Simulation summary

Experiment gives Sn3N4 (Fd-3m) a shear modulus of 64 GPa (γ, spinel, nanoindentation). Within MS2, spinel Sn3N4 (Fd-3m) is found to have a shear modulus of a randomly oriented polycrystal of 99.8 GPa, an isotropic Young's modulus of 253 GPa, a Poisson coefficient ν in the isotropic approximation of 0.268, a single-crystal elastic constant C11 of 270 GPa, a single-crystal elastic constant C12 of 137 GPa and a single-crystal elastic constant C13 of 137 GPa.
Experiment gives Li (Im-3m) a shear modulus of 4.24 GPa, a Young's modulus of 11.47 GPa (bcc, 83 K), a Poisson's ratio of 0.362 (bcc, 298 K, annealed), a C11 of 13.5 GPa (bcc, 298 K) and a C12 of 11.3 GPa (bcc, single crystal, 298 K, adiabatic). Li (Im-3m) was studied in SCAN, where its shear modulus of a randomly oriented polycrystal equals 4.08 GPa, its isotropic Young's modulus equals 11.1 GPa, its Poisson coefficient ν in the isotropic approximation equals 0.360, its single-crystal elastic constant C11 equals 13.9 GPa, its single-crystal elastic constant C12 equals 12.9 GPa and its single-crystal elastic constant C13 equals 12.9 GPa.